Simulation summary

When orthorhombic Hf$_{2}$Mg$_{3}$Ni$_{6}$Zr [No. 71] is calculated with r2SCAN meta-GGA, the Hf–neighbour distance averaged over the 8 closest atoms is 2.668 angstrom.